- Al(C2H5)F2 adsorbed on NiAl(110) exposing both Al and Ni atoms: detailed balance with unit sticking on r2SCAN+rVV10//rev-vdW-DF2 (remark: the same calculation in rev-vdW-DF2 missed its lab check on binding energies) log10 of the desorption rate constant in s⁻¹ (200 °C) -4.0, log10 of the desorption rate constant in s⁻¹ (300 °C) -0.2, log10 of the desorption rate constant in s⁻¹ (400 °C) 2.4
- single Sb-for-Pt substitution 1.0 Å under the terminating Si plane of PtSi(011), c > a > b cell setting, Sb does not stay on the site when relaxed: rev-vdW-DF2 (remark: this method missed its lab check on pure metals) substitution energy (Sb taken from gaseous SbH3 minus 3/2 H2, Pt returned to solid Pt) -0.29 eV
- hydrogen interstitial defect in a-Ga-Zn-O, Ga/Zn = 1/2, charge +1, H bonded to an O whose neighbours are Ga at 1.92 Å, Zn at 2.01 Å, Zn at 2.28 Å, next O at 1.52 Å from the H: r2SCAN meta-GGA (remark: a learned potential made the glass; this method's wavenumbers just missed their lab check) harmonic O-H stretch wavenumber 2592 cm-1, O-H bond length 1.025 Å, Bader charge of H 0.62 e
- amorphous silicon oxycarbide with 9% C and no H (modelled as Si42C10O64), reaction Si-O + H2O → Si-OH + H-O of one molecule with one Si-O bond, mean over 3 typical bonds: r2SCAN+rVV10 (remark: this method missed its lab check on reaction energies; the glass is a bond-switching model; at some sites the attacked bond doesn't fully break) reaction energy (from the free gas and the empty glass, negative if favourable) 0.40 eV
- amorphous In-Ga-Zn oxide (In:Ga:Zn = 2:2:1), O atom (bonded to 3 Ga; 2.38 Å from the defect) at interstitial H (charge +1; as a hydroxyl; nearest metals Ga at 2.3 Å, Zn at 2.6 Å, Ga at 2.9 Å, In at 3.1 Å and Ga at 3.2 Å): LAK on r2SCAN geometries (remark: such values missed their lab check; a learned potential made the glass; includes a lasting rearrangement of the glass) quadrupole coupling C_Q of ¹⁷O 4.21 MHz
- a-HfO2 (6.7 OH/nm²), tetrakis(dimethylamido)hafnium adsorbed on a full inhibitor layer of methanethiol (bound by MeSH + OH* → CH3S* + H2O; 3.3 per nm²), 1.19 nm² periodic slab, gas held at 10 Pa: transition-state theory on r2SCAN+rVV10 (remark: not checked against measurements; one patch of a glass that a learned potential made; with estimated vibrations) log10 of the equilibrium fractional coverage by the intact molecule, ignoring reactions (250 °C) -12.0
- C [Fd-3m], Pb on C's site: HSE06 hybrid DFT highest stable charge 1 e, lowest stable charge 0.00 e
- Mo(CH3)Br3 adsorbed on the Mo(110) surface: r2SCAN+rVV10//rev-vdW-DF2 (remark: the same calculation in rev-vdW-DF2 missed its lab check; some starts fell apart, so it may be short-lived) formation energy (against Mo(s), HBr(g), CH4(g) and H2(g)) -5.56 eV
- a-SiO2 (4.1 OH/nm²), etch step (*O)SiF3 + CH2F2(g) → *OCH2F + SiF4(g) (CH2F2 breaking the last Si-O back bond; once the site has reacted with 2 HF), Si site with initial Si-F bond lengths of 1.56, 1.57 and 1.57 Å and Si-O of 1.60 Å, cleavage of the 1.60 Å bond, 1.45 nm² surface cell: HSE06-D3(BJ)//r2SCAN+rVV10 (remark: not checked against measurements; one patch of a glass that a learned potential made; one site of one small amorphous model; the surface is metastable, as it has a lower form) adsorption energy before reaction (negative if bound) -0.28 eV, reaction energy (from the separated reactants to the separated products) 0.17 eV, reaction energy (from the separated reactants to the separated products, at the best site found) -0.05 eV, reaction energy (from the separated reactants to the adsorbed products, before desorption) -0.15 eV
- encounter complex for gas-phase conversion of RhF6 and AlH3 into RhHF5 and AlH2F by ligand exchange, quartet electronic state: ωB97X-D3(BJ) entropy at 298 K and 1 bar relative to the separated reactants -113.5 J/(mol K), F-Al distance (additional bond between the two reactants) 1.78 Å, F-Al Mayer bond order (additional bond between the two reactants) 0.71, total Hirshfeld charge on the first reactant's atoms -0.52 e, net spin population on the first reactant's atoms 1.05
- an isolated pair of neutral Ar and Tc atoms, lowest electronic state found, relative to the separate atoms: scalar-relativistic CCSD(T) (remark: not checked against measurements) interaction energy (0.7 Å apart) 497.2 eV, interaction energy (0.8 Å apart) 308.2 eV, interaction energy (0.9 Å apart) 189.3 eV, interaction energy (1 Å apart) 120.0 eV, interaction energy (1.1 Å apart) 78.24 eV, interaction energy (1.2 Å apart) 52.52 eV
- wurtzite GaN [P63mc, no. 186], hydrogen–hydrogen complex (H_{i}–H_{i}), energetically preferred configuration in each charge state: HSE06 hybrid DFT (remark: the pair may not be bound; not checked against measurements) lowest principal value of the elastic dipole (positive if it expands the crystal) (charge +2, Fermi level at the valence band top) 12.6 eV, middle principal value of the elastic dipole (positive if it expands the crystal) (charge +2, Fermi level at the valence band top) 16.7 eV, highest principal value of the elastic dipole (positive if it expands the crystal) (charge +2, Fermi level at the valence band top) 16.9 eV